DFT results

crystal  system  functional  remark  quadrupole coupling C_Q of ¹⁷O [MHz]
amorphous InGaZnO4 of low density (4.75 g/cm³)  O atom (bonded to 2 In and 1 Ga; 3.87 Å from the defect) at interstitial H (charge +1; as a hydroxyl; nearest metals Zn at 2.5 Å, In at 2.6 Å, Zn at 2.6 Å, In at 2.8 Å and In at 3.0 Å)  HSE06 on r2SCAN geometries  such values missed their lab check; a learned potential made the glass  3.89